Computed values

Y<sub>2</sub>IrAuGa<sub>4</sub> in No. 38 | DFT-r2SCAN | plasma frequency: 3.90 eV | Fermi-surface rms average of v<sub>F</sub>: 5.52 ×10⁵ m/s | ρ<sub>0</sub> × λ: 19.0 ×10⁻¹⁶ Ω m² | lowest plasma frequency ω<sub>p</sub>: 3.03 eV | Drude plasma energy (maximum over directions): 4.81 eV | product of bulk resistivity and mean free path (ρ<sub>0λ</sub>) along the optimal axis: 12.8 ×10⁻¹⁶ Ω m²
Sr<sub>2</sub>MgAu<sub>4</sub>Al<sub>3</sub> in No. 115 | DFT-r2SCAN | Fermi-level density of states g(E<sub>F</sub>) in the presence of SOC: 0.53 per eV per atom